Computed values

Calculations on Zn₂Ga₃ScO₈ [R-3m] with r²SCAN yield a harmonic average of the effective mass of holes over crystal directions of 1.506 m_e.

With GGA-PBEsol, we obtain for KLi2VO4 [I-42m] (remark: doubtful) a harmonic average of the effective mass of holes over crystal directions of 2.741 m_e.

Calculations on BeZn₃S₄ [P3m1] with vdW-DF3-opt2 yield a harmonic average of the effective mass of holes over crystal directions of 0.480 m_e.

With r²SCAN, we obtain for BeZnS₂ [I-42d] a harmonic average of the effective mass of holes over crystal directions of 0.607 m_e.

With r2SCAN+rVV10, we obtain for Pb₄O₂F₂IBr [Cmm2] a harmonic average of the effective mass of holes over crystal directions of 1.263 m_e.

Calculations on Ga₃AlAsSb₂P [Pm] with HISS+SOC (remark: doubtful) yield a harmonic average of the effective mass of holes over crystal directions of 0.174 m_e.

With LDA, we obtain for CsMgSbBr₆ [P312] (remark: doubtful) a harmonic average of the effective mass of holes over crystal directions of 4.339 m_e.

Calculations on Cs₄TeSeS₄ [Cm] with r2SCAN+D3(BJ)-ATM yield a harmonic average of the effective mass of holes over crystal directions of 6.042 m_e and an ω_max(Γ) of the simulation cell of 372.9 cm⁻¹.

Calculations on KNa3Te2 [P-4m2] with AM05 (remark: doubtful) yield a harmonic average of the effective mass of holes over crystal directions of 0.919 m_e.

With r²SCAN, we obtain for In3GaGe4O14 [R-3m] a harmonic average of the effective mass of holes over crystal directions of 2.309 m_e and an ω_max(Γ) of the simulation cell of 840.5 cm⁻¹.

Calculations on GdRhH₆ [R-3m] with PBEsol+U+SOC yield a harmonic average of the effective mass of holes over crystal directions of 0.205 m_e, a largest on-site spin moment of 6.824 Bohr magnetons and a max. abs. orbital moment on a single atom of 0.006 Bohr magnetons.

With GGA-PBEsol, we obtain for La₄Se₃SF₄ [Fmm2] a harmonic average of the effective mass of holes over crystal directions of 0.514 m_e, a GH of 43.12 GPa, a modulus of elasticity (Hill average) of 111.5 GPa, an ω_max(Γ) of the simulation cell of 348.5 cm⁻¹, a ΔH_mix relative to LaSF (P-6m2) and LaSeF (P-6m2) of 4.639 meV atom⁻¹ and an isotropic Poisson ratio (VRH) of 0.292.